Simulation summary

Cs2HgTe in Fm-3m; hybrid DFT (HSE06); computed min. direct gap 2.65 eV
Pb2Ag2S3 in I213, cubic; r²SCAN+rVV10; formation energy -0.3 eV/atom
CoSrO3 in P42/mnm, tetragonal; r²SCAN+U; formation energy -1.9 eV/atom
VCoCs2Cl6 in P-3m1, trigonal; r²SCAN+U+rVV10; V/N 26 Å³ per atom
Rb2TlCrSe3 in Ama2; DFT-PBE; magnetization M 0.0 μB/atom
Rb2SeCl6 in Fm-3m, cubic; DFT-PBE; magnetization M 0.0 μB/atom
CrCo2Ge in Fm-3m, cubic; DFT-PBE; magnetization M 1.0 μB/atom
HgKAs in P63/mmc, hexagonal; DFT (r2SCAN); formation energy -0.5 eV/atom